DFT results

Crystal; System; Method; Maximum atomic displacement in the host lattice [Å]
bcc elemental lithium; neutral Cᵢ, supercell of 54 atoms; GGA-PBE; 0.788